Computed values

With r2SCAN+rVV10, we obtain for zinc blende Zn0.67Mg0.33O with uncompensated vacancies on 2.08% of the O sites (cell and ions relaxed to zero stress, single Zn₃₂Mg₁₆O₄₇ SQS cell) (remark: the same calculation in HSE06 missed its lab check) a calculated band gap (counting any defect levels) of 2.09 eV.
With ωB97X-D3(BJ), we obtain for the gas-phase reaction Ru(EtCp)(dmpd) + Si(OH)(NH2)3 → Ru(OSi(NH2)3)(dmpd) + EtCpH (second reactant: a molecular model of a silanol on nitride; surface modeled: silicon nitride; EtCpH: 1-ethylcyclopentadiene, dmpd: 2,4-dimethylpentadienyl) (remark: the new group bends back onto the metal, which a surface may not allow) a Ru–O internuclear separation for the new bond in the first-listed product of 2.01 Å, a Mayer bond order between the newly bonded Ru and O atoms in the first product of 0.58 and a Ru Hirshfeld charge (first product) of 0.39 e.
With ωB97M-V//ωB97X-D3(BJ), we obtain for the gas-phase dissociative electron attachment e⁻ + Ru(acac)2(CO)2 → Ru(acac)(CO)2 + acac⁻ (acac: acetylacetonato) (remark: not checked against measurements) a thermodynamic threshold energy at 0 K of 0.48 eV.
With r2SCAN+rVV10, we obtain for tricarbonyl(trimethylenemethane)ruthenium adsorbed on a full inhibitor layer of HCOOH (bound by HCOOH + OH* → CHO2* + H2O; 1.4 per nm²) on methylated amorphous SiO2 (a model of SiOCH), with 2.8 Si-CH3 and 1.4 OH per nm² (1.45 nm² cell) (remark: one patch of a glass that a learned potential made; the slab may have a lower form) a nearest-neighbour distance from the molecule's Ru to surface H of 3.15 Å, a precursor Ru height above the top non-hydrogen atom of the undisturbed layer of 1.0 Å and a net Bader charge on the adsorbed molecule of 0.01 e.
Calculations on a shorted capacitor of tetragonal (P4mm) PbTiO3 (001) between Al(001) electrodes (17 cation planes thick, ending in PbO, fcc Al strained to fit the film, abrupt single-domain model, planes counted from the interface that the polarization points away from) with r2SCAN+rVV10 (remark: not checked against measurements) yield a DOS at the Fermi level in cation layer 1 of 0.039 per eV per cation, a DOS at the Fermi level in cation layer 2 of 0.014 per eV per cation, a DOS at the Fermi level in cation layer 3 of 0.0018 per eV per cation, a DOS at the Fermi level in cation layer 4 of 0.00081 per eV per cation, a DOS at the Fermi level in cation layer 5 of 5.4e-05 per eV per cation and a DOS at the Fermi level in cation layer 6 of 3.9e-05 per eV per cation.
With DFT-PBEsol, we obtain for polar orthorhombic (Pca21) HfO2 with Si on 6.25% of the cation sites, with the dopants filling adjacent cation planes in turn, normal to the polar phase's b axis (stress-free, Hf30Si2O64 cell, uniform polarization reversal with oxygen crossing the cation planes, through Pbcm) (remark: not checked against measurements) a polarization switching barrier of 182.7 meV per formula unit, an energy of the switched state referenced to the as-built state, dopants staying on the same sites of 7.6 meV per formula unit and a switched charge density along c divided by two (Ps) of 77.4 μC/cm².
With r2SCAN+rVV10, we obtain for Cu(110) slab, initially bare, with N surface coverage of 8.4 atoms per square nanometre (0.72 nm² supercell) (remark: a rebuilt layer, which a real surface needn't reach) a ⟨q_Bader⟩ before modification, lifted surface Cu bonded to 2 added N of -0.01 e, a mean Bader charge after the modification, lifted surface Cu bonded to 2 N of the added atoms of 0.51 e, an avg. d(Cu–Cu) of intact backbonds before modification (lifted surface Cu bound to 2 added N) of 2.483 Å and a final (post-modification) average length of the surviving Cu–Cu back bonds of a lifted surface Cu that has gained 2 N from the added atoms of 2.626 Å.
Calculations on Pca2₁ ZrO₂ with La on 6.25% and Nb on 6.25% of the cation sites ((001) thin film under 0% biaxial strain, one quasirandom Zr₂₈La₂Nb₂O₆₄ supercell) with HSE06 on r2SCAN+rVV10 geometries (remark: not checked against measurements) yield a calculated band gap (counting any defect levels) of 4.63 eV.